First-principles data

crystal & symmetry & theory & ion-clamped dielectric constant & index of refraction & birefringence δ & sub-gap reflectivity R & αel [Å³ per formula unit] \\
\hline
Ag2Ni3F8 & C2/m, #12 & HSE06 & 2.43 & 1.56 & 0.013 & 0.048 & 13.6 \\